Simulation summary

* Ca3MgSe4 (space group Cmmm): r²SCAN bulk modulus K 55 GPa
* Mn2Fe3Al4 (space group I4/mmm): r²SCAN bulk modulus K 120 GPa
* monoclinic Sr₂CaCu₆(BO₃)₆ (space group C2): r²SCAN+U bulk modulus K 87 GPa
* yavapaiite-type BaSn(PO₄)₂: r²SCAN bulk modulus K 68 GPa
* LiBa3Os2O9 (space group P63/mmc): r²SCAN bulk modulus K 94 GPa
* CuMnTiS4 (space group Imma): r²SCAN bulk modulus K 88 GPa
* olivine-type Cd2GeO4 (space group Pnma): r²SCAN+rVV10 bulk modulus K 121 GPa
* rhombohedral TlLuS₂ (space group R3̄m): r²SCAN+rVV10 bulk modulus K 55 GPa